Simulation summary

Q: What does r2SCAN give for a neutral Rh vacancy (10-fold site) in La3Rh9B2Ge (P-3m1) (30-atom cell)?
A: The largest displacement of a host atom is 0.443 Å.

Q: What does r2SCAN give for the (100) facet of SrMgZnGa2 (I-4m2) (4.4 Å film)?
A: The γ_surf is 0.85 J m⁻².

Task: estimate the PBEsol result for the (111) facet of MgGa3 (Pm-3m) (4.8 Å film).
Answer: work function 3.95 eV

Q: What does HSE12s give for RaAg2SiS4 (I222)?
A: The median optical transition energy E_med is 7.031 eV.

Task: estimate the r2SCAN result for Zr4Al (I4/m).
Answer: near-Fermi-level density of states (DOS, window half-width ≈ 0.2 eV) 1.191 states/eV per atom

Task: estimate the PBEsol result for a neutral Pt-on-Rh antisite defect (Pt_Rh) in RhPtGa4 (P4/mmm) (48-atom cell) (remark: doubtful).
Answer: near-Fermi-level density of states (DOS, window half-width ≈ 0.4 eV) 0.440 states/eV per atom

Task: estimate the GW (G0W0@r²SCAN) result for the (11-20) facet of lithium azide (LiN3) (R-3m) (9.7 Å film) (remark: doubtful).
Answer: theoretical minimum direct band gap 7.714 eV

Task: estimate the LDA result for Bi substituting for S (site 3 of 3) in Cu2ZnSnS4 (Pmn21) (1 in 16) (remark: doubtful: it includes the strain energy of another functional's geometry).
Answer: energy of substitution 2.69 eV

Task: estimate the HSE06 result for the (110) facet of Zr8Au (I4/mmm) (13.5 Å film).
Answer: theoretical band gap 0.00 eV

Q: What does HSE06 give for a neutral Pb-on-Sr antisite defect (Pb_Sr) in Sr4PbSe5 (I4/m) (30-atom cell, from the pure elements)?
A: The energy of formation is 3.35 eV.

Q: What does PBEsol give for Ba2CaB2Se2S4 (P-1)?
A: The volume is 24.3 Å³/atom.

Task: estimate the r2SCAN result for ordered Co2Si0.25Ge0.75 (Pm) (remark: doubtful).
Answer: volume 11.1 Å³/atom

Q: What does HSE06 give for a neutral Mn vacancy in Mn2Au3 (Fmmm) (30-atom cell)?
A: The near-Fermi-level density of states (DOS, window half-width ≈ 0.4 eV) is 0.287 states/eV per atom, the spin polarization near EF is 0.39 %, the total spin moment per cell is 4.607 Bohr magnetons and the highest spin magnetic moment among all atomic sites is 4.492 Bohr magnetons.

Task: estimate the rev-vdW-DF2 result for ZrCl2Br2 (P2/c).
Answer: E_form -1.83 eV atom⁻¹

Task: estimate the r2SCAN result for IrCuO4 (I41md).
Answer: E_form -0.74 eV atom⁻¹

Task: estimate the PBEsol+SOC result for the (11-20) facet of RhCo3Ni2 (P3m1) (3.8 Å film).
Answer: near-Fermi-level density of states (DOS, window half-width ≈ 0.2 eV) 1.504 states/eV per atom, highest spin magnetic moment among all atomic sites 1.945 Bohr magnetons and maximum absolute m_orb over all atomic sites 0.094 Bohr magnetons